r²SCAN predicts that Ta2WVC4 (space group Amm2) has a DOS within ~0.2 eV of EF of 0.653 states/eV per atom.

LDA gives ZrTaSeTe3 (space group P3m1) (-0.5% biaxial strain in the (0001) plane) a DOS within ~0.2 eV of EF of 0.530 states/eV per atom.